DFT results

1. ZnPbSe2 (P4mm), at 2 GPa: rVV10 lattice constant a 5.103 Å, lattice constant c 3.910 Å, density 7.021 g/cm³, mean distance to the nearest neighbour 2.714 Å, mean distance from the Zn site to its 4 nearest neighbours 2.552 Å
2. Li2PbNAs (P4/mmm): optB88-vdW density of states within about 0.2 eV of the Fermi level 0.648 states/eV per atom, shear modulus (Hill average) 26.34 GPa, Young's modulus (Hill average) 68.61 GPa, elastic constant C11 106.8 GPa, elastic constant C12 45.22 GPa, elastic constant C13 25.04 GPa